DFT results

Formula	Space group	Theory	Remark	Result
Sr4PbS5	I4/mmm	DFT (PBEsol)	-	hole conductivity effective mass (directional harmonic mean) 0.224 m0; polycrystalline shear modulus in the Voigt-Reuss-Hill approximation 33.07 GPa; isotropic Young's modulus in the Voigt–Reuss–Hill (VRH) scheme 82.54 GPa; C11 97.99 GPa; C12 47.61 GPa
InK4Br2Cl3	#12	vdW-DF2	-	hole conductivity effective mass (directional harmonic mean) 1.125 m0
Al2Ga3InP6	#5	r2SCAN+D3(BJ)-ATM	-	hole conductivity effective mass (directional harmonic mean) 0.275 m0
Pb3Hg3SeTe5	Cm	DFT (r2SCAN)	-	hole conductivity effective mass (directional harmonic mean) 0.536 m0
Rb5H3Cl2	C2/m	HSE12s	doubtful	hole conductivity effective mass (directional harmonic mean) 3.473 m0
CdCa2AsSb	#36	WC	-	hole conductivity effective mass (directional harmonic mean) 0.334 m0
Zn2HgCdS3Se	#8	DFT (r2SCAN)	-	hole conductivity effective mass (directional harmonic mean) 0.319 m0; polycrystalline shear modulus in the Voigt-Reuss-Hill approximation 22.27 GPa; isotropic Young's modulus in the Voigt–Reuss–Hill (VRH) scheme 59.93 GPa; ΔE_mix vs. Cm Hg2Zn2S3Se and Cm Cd2Zn2S3Se -1.953 meV/atom; Poisson's ratio (Voigt–Reuss–Hill average) 0.345; longitudinal acoustic velocity (polycrystalline average) 4.136 km/s
CaSrBa4O6	#12	DFT (PBEsol)	doubtful	hole conductivity effective mass (directional harmonic mean) 0.912 m0
ZnSnO3	C2	DFT (r2SCAN)	doubtful	hole conductivity effective mass (directional harmonic mean) 1.486 m0
Sn2Pb4S2TeSe3	#38	EV93	-	hole conductivity effective mass (directional harmonic mean) 0.366 m0
Al4GaAs3Sb2	#119	r2SCAN+D3(BJ)-ATM+SOC	-	hole conductivity effective mass (directional harmonic mean) 0.193 m0
NbK3O2S2	#42	DFT (r2SCAN)	-	hole conductivity effective mass (directional harmonic mean) 1.864 m0; polycrystalline shear modulus in the Voigt-Reuss-Hill approximation 8.78 GPa; isotropic Young's modulus in the Voigt–Reuss–Hill (VRH) scheme 22.29 GPa; Poisson's ratio (Voigt–Reuss–Hill average) 0.270; longitudinal acoustic velocity (polycrystalline average) 3.430 km/s; polycrystalline shear wave velocity 1.926 km/s